Computed values

crystal & system & method & remark & Bader atomic charge q(W) in the electronic ground state [e] & Bader atomic charge q(W) in the core-hole final state, hole charge counted [e] \\
\hline
clean W(110) & surface W atom (bonded to 10 W, and to As of the adsorbate; 0.1 Å above the adsorbate-free surface's top heavy atom) beside reacted AsH3 (split into As (on W) and 3 × H (on W)), at a coverage of 0.88/nm² & r²SCAN on r²SCAN+rVV10 geometries & other products may be lower & 0.10 & -0.47 \\